Simulation summary

crystal; space group; case; measured; functional; remark; result
intermetallic UHg2; P6/mmm; (10-10) facet, 13.2 Å thick; -; HSE06; -; magnetic moment 1.2 μB per atom
intermetallic Fe4PtPd2Ni3; P4mm; (110) facet, 3.7 Å thick; -; PET-OMat-S (machine-learned potential); -; surface formation energy 2.0 J m-2
Ti6Ge2Si; P31m; neutral germanium vacancy, 54-atom cell, μ_i = μ_i(pure element); -; MS-B86bl; doubtful: it includes the strain energy of another functional's geometry; ΔE_f 3.8 eV
intermetallic Zr2Ag3; I4/mmm; vanadium on the zirconium site, substitution level 1/10; -; r2SCAN; -; ΔE_sub 1.1 eV
tantalum niobium nitride TaNbN; P2_1/m; -; -; r2SCAN; -; shortest interatomic distance 2.146 Å
intermetallic Pd4Al7Co; Fd-3m; distant pair; -; PBEsol; -; "near-Fermi-level density of states (DOS, window half-width ≈ 0.4 eV) 0.583 states/eV per atom; electron spin polarization in an energy window around E_F -34.29 %; total spin magnetic moment of the cell 2.321 μ_B; maximum spin magnetic moment on a single atom 1.397 μ_B"
CuC4NH3I; P-1; -; -; LDA; doubtful: it includes the strain energy of another functional's geometry; E_form -0.1 eV/atom
intermetallic WPd2Au2; Cm; -; -; rSCAN; doubtful: it includes the strain energy of another functional's geometry; excess enthalpy over a mechanical mixture of I4/m WPd4 and I4/m WAu4 -108.2 meV per atom
Ca3CrN3; Cmcm; -; -; PBEsol; -; "near-Fermi-level density of states (DOS, window half-width ≈ 0.4 eV) 0.422 states/eV per atom; electron spin polarization in an energy window around E_F 28.41 %; maximum spin magnetic moment on a single atom 0.509 μ_B"
intermetallic PtAg2Cu3; R3m; -; -; HISS; -; calculated VBM–CBM gap 0.0 eV
intermetallic MgTaOs2; P4/mmm; -; -; r2SCAN; -; bulk elastic modulus 210 GPa
hafnium phosphide Hf3P; I-4; (100) facet, 10.6 Å thick; -; HSE06; -; calculated VBM–CBM gap 0.0 eV
intermetallic InAl2; P-3m1; cadmium on the aluminum site, substitution level 1/18; -; AM05; doubtful: it includes the strain energy of another functional's geometry; ΔE_sub 0.0 eV
AgGaTe2; R3m; (11-20) surface, 11.1 Å film; bulk AgGaTe2 (chalcopyrite, I-42d): band gap 1.32 eV (300 K); PBEsol; -; calculated direct band gap 0.220 eV
intermetallic Y8Ru; P-62m; neutral yttrium vacancy (14-fold site), 27-atom cell, Y-rich growth conditions; -; r2SCAN; -; ΔE_f 2.6 eV
BaCrP2O7; P-1; -; -; PBEsol+DMFT; -; "maximum dynamically screened moment of a d shell in the paramagnetic state 3.924 μ_B; largest instantaneous d-shell magnetic moment 3.968 μ_B"
strontium gold silicide SrAuSi; P-3m1; calcium on the strontium site, substitution level 1/18; -; PBEsol; -; ΔE_sub 0.0 eV
Nb2C; Pnnm; -; -; PBEsol; -; near-Fermi-level density of states (DOS, window half-width ≈ 0.4 eV) 0.478 states/eV per atom
NaMgSO4F; C2/c; neutral S vacancy, 32-atom cell, from the pure elements; -; r2SCAN; -; ΔE_f 14.4 eV
barium titanium oxide BaTi4O6; P4/mmm; -; -; r2SCAN; -; "a 4.008 Å; lattice parameter c 8.236 Å"
KGeTe3; P-1; (001) facet, 19.6 Å thick; -; HSE06; -; ionization potential 3.8 eV
ruthenium iridium silicide Ru2IrSi3; P4/mmm; (101) facet, 8.4 Å thick; -; HSE06; -; calculated VBM–CBM gap 0.0 eV
Zn2Cd3Se2Te3; Imm2; (100) facet, 4.3 Å thick; -; r2SCAN; -; ionization potential 5.5 eV
W2Nb2S7Te; P3m1; -; -; r2SCAN+D3(BJ); -; "a 3.274 Å; lattice parameter c 25.12 Å"